crystal  symmetry  method  remark  energy of formation [eV/atom]
Al1 Co4 Si3  Im-3m  DFT (LDA)  doubtful: it includes the strain energy of another functional's geometry  -0.60
Co1 Ta2  I4/mcm  vdW-DF-C09  doubtful: it includes the strain energy of another functional's geometry  -0.27
O6 Pt1 Se1 Sr1  P312  r²SCAN+D3(BJ)-ATM  -  -1.38
Ir2 Ni1 Ti3 Zn3  P-62m  DFT-r2SCAN  -  -0.58
Au2 Bi2 Si1  P21/m  DFT-PBEsol  -  0.06
Ge1 K2 Mg1 S2 Se2  C2  vdW-DF2  -  -1.20
Sc4BS3  Cmmm  TM  -  -1.68
Al4 Ba1 Zn3  P4/mmm  DFT-HSE06  -  -0.15
Cu1 Hf1 Sc2  P4/mmm  DFT (LDA)  -  -0.12
Ir1 V1  Pm-3m  DFT (LDA)  doubtful  -0.15
As2 B3 In1 Sb2  C2  DFT-PBEsol  -  0.32
rhombohedral perovskite BiAlO3  -  DFT-r2SCAN  -  -2.32
ordered Mg0.25Hg0.25Zn0.5Te  I-42m  DFT-HSE06  -  -0.63
CuHg2GaTeS3  Cm  optPBE-vdW  -  -0.32
I3 O1 Ta1  C2/m  rVV10  -  -1.49
Cd3 Ga3 S2 Sb3 Se1  Cm  DFT-r2SCAN  -  -0.51
Au1 C2 Sn1 W4  P-6m2  DFT-r2SCAN  -  0.27
Al3 Au5  P4/mmm  DFT-HSE06  doubtful: it includes the strain energy of another functional's geometry  -0.27
ordered LaP0.8As0.2  Immm  DFT-r2SCAN  -  -1.83
Al3 Ir1 Ni2 Y3  P-62m  DFT-PBEsol  -  -0.68
Ag1 Sc2 Zn1  P4/mmm  PET-MAD-S 1.6 (machine-learned potential)  -  -0.35
Al2 Ga4 N5 Sb1  P3m1  DFT-r2SCAN  -  -0.59
In2 Mg1 O6 Si1  R-3  DFT-r2SCAN  -  -2.31
Pb3Se4  C2/m  DFT-PBEsol  -  -0.30
Ge1 Mg1 N4 Y2  I-42m  RPA@r²SCAN  -  -0.99
Cd2Mg5Te7  R3m  MACE-MPA-0+D3(BJ) (machine-learned potential)  -  -0.68
In1 Sc1 Y1  P4/nmm  DFT-PBEsol  -  -0.38
As1 Zr2  P4/nmm  DFT (LDA)  -  -1.00
Hf2 N1 Ru1  Immm  DFT-HSE06  -  -0.69
Bi2 Pd1 Pt1 Sr2  Pc  SOGGA  -  -0.67
Al7 N4 Sb3  R3m  DFT-r2SCAN  -  -0.68
LuAgSe2  P2/m  DFT-r2SCAN  -  -1.35